First-principles data

HSE06 gives a-Al2O3/a-InGa3Zn2O8 interface with a nearby oxygen vacancy (at a depth of 0.4 Å in amorphous Al2O3 from interface 2, with 2 Al, 1 Ga and 1 In nearest neighbors) (remark: one site in one model; one charge is only metastable; includes a wider rearrangement of the stack; not converged with the cell's size; a lower structure may be missing; this method missed its lab check) a transition level above valence band of amorphous InGa3Zn2O8 (+2/+1) of 4.52 eV, a transition level below conduction band of amorphous InGa3Zn2O8 (+2/+1) of -1.66 eV, a transition level above valence band of amorphous Al2O3 (+2/+1) of 4.15 eV and a transition level below conduction band of amorphous Al2O3 (+2/+1) of 1.28 eV.